Simulation summary

compound & case & theory & remark & result \\
\hline
pristine m-ZrO$_2$($\bar{1}$11) & ordered monolayer of the carboxylic acid C12H24O2 (R-COOH → RCOO* + H*, R = undecyl, H* on a surface anion), coverage 4.51 molecules nm⁻², 2 per surface cell & BEEF-vdW on rev-vdW-DF2 geometries & this kind of calculation missed its lab check; such changes were mostly too negative & work function shift ΔΦ on coating (vacuum-level step, excluding band bending) -1.13 eV \\
unmodified rhodium (111) & ordered monolayer of the carboxylic acid C7HF5O2 (R-COOH → RCOO* + ½ H2, R = pentafluorophenyl), coverage 4.02 molecules nm⁻², 2 per surface cell & r²SCAN+rVV10 on rev-vdW-DF2 geometries & this kind of calculation missed its lab check; such changes were mostly too negative & work function change upon coating 0.13 eV \\
unmodified gold (111) & ordered monolayer of C6H6O (R-OH → RO* + ½ H2, R = phenyl), coverage 4.58 molecules nm⁻², 2 per surface cell & r²SCAN+rVV10 on rev-vdW-DF2 geometries & this kind of calculation missed its lab check; such changes were mostly too negative; without the herringbone reconstruction & work function change upon coating -0.47 eV \\
unmodified aluminum (111) & ordered monolayer of the alkyne C20H38 (R-C≡CH → RCC* + ½ H2, R = octadecyl), coverage 3.63 molecules nm⁻², 1 per surface cell & BEEF-vdW on rev-vdW-DF2 geometries & this kind of calculation missed its lab check; such changes were mostly too negative; a thicker slab binds a little more weakly & work function change upon coating -1.15 eV \\
bare Ag(111) & ordered monolayer of the phosphonic acid C10H6F17O3P (R-PO(OH)2 → RPO3* + H2, R = 1H,1H,2H,2H-perfluorodecyl), 3.47 molecules per nm², 1 per cell & BEEF-vdW on rev-vdW-DF2 geometries & this kind of calculation missed its lab check; such changes were mostly too negative & work function change upon coating 2.43 eV \\
bare (101) surface of anatase TiO$_2$ & ordered monolayer of the carboxylic acid C12H24O3 (R-COOH → RCOO* + H*, R = 11-hydroxyundecyl, H* on a surface anion), coverage 5.17 molecules nm⁻², 2 per surface cell & rev-vdW-DF2 & this kind of calculation missed its lab check; such changes were mostly too negative & work function shift ΔΦ on coating (vacuum-level step, excluding band bending) -0.11 eV \\
bare Nb(110) & ordered monolayer of the phosphonic acid C12H27O3P (R-PO(OH)2 → RPO3H* + ½ H2, R = dodecyl), 4.34 molecules per nm², 1 per cell & optB88-vdW on rev-vdW-DF2 geometries & this kind of calculation missed its lab check; such changes were mostly too negative; noisy by about 0.05 eV & work function change upon coating -2.29 eV \\
bare SnO$_2$(110) in the rutile structure & ordered monolayer of the amine C10H6F17N (R-NH2 → RNH2*, R = 1H,1H,2H,2H-perfluorodecyl), coverage 2.33 molecules nm⁻², 1 per surface cell & r²SCAN+rVV10 on rev-vdW-DF2 geometries & this kind of calculation missed its lab check; sensitive to the slab's thickness; such changes were mostly too negative & work function shift ΔΦ on coating (vacuum-level step, excluding band bending) -1.46 eV \\
bare GaN(10-10) & ordered monolayer of the phosphonic acid C7H9O3P (R-PO(OH)2 → RPO3H* + H*, R = benzyl, H* on a surface anion), 4.06 molecules per nm², 2 per cell & optB88-vdW on rev-vdW-DF2 geometries & this kind of calculation missed its lab check; such changes were mostly too negative; protons moved, so the layer isn't quite the equation's product & work function shift ΔΦ on coating (vacuum-level step, excluding band bending) 0.62 eV \\
Al$_2$O$_3$(1$\bar{1}$02) (α phase, clean surface) & ordered monolayer of the sulfonic acid C10H5F17O3S (R-SO3H → RSO3* + H*, R = 1H,1H,2H,2H-perfluorodecyl, H* on a surface anion), coverage 3.08 molecules nm⁻², 3 per surface cell & r²SCAN+rVV10 on rev-vdW-DF2 geometries & this kind of calculation missed its lab check; such changes were mostly too negative & work function shift ΔΦ on coating (vacuum-level step, excluding band bending) 0.66 eV \\
(0001) face of 4H-SiC fully covered with OH, one on each surface Si atom & ordered monolayer of the aminosilane C10H16F9NSi (O-H* + R-SiMe2(NMe2) → O-SiMe2R* + HNMe2, R = 1H,1H,2H,2H-perfluorohexyl), coverage 3.05 molecules nm⁻², 1 per surface cell & optB88-vdW on rev-vdW-DF2 geometries & this kind of calculation missed its lab check; on the hexagonally stacked one of this polytype's two terraces; such changes were mostly too negative; the uncoated slab has two close forms, which differ in work function & work function shift ΔΦ on coating (vacuum-level step, excluding band bending) 1.37 eV \\
clean θ-TaN(0001) slab terminated in Ta & ordered monolayer of the thiol C6H6S (R-SH → RS* + ½ H2, R = phenyl), coverage 3.84 molecules nm⁻², 2 per surface cell & r²SCAN+rVV10 on rev-vdW-DF2 geometries & this kind of calculation missed its lab check; such changes were mostly too negative; a ring has leant over, and binds through its carbons & work function change upon coating -2.38 eV \\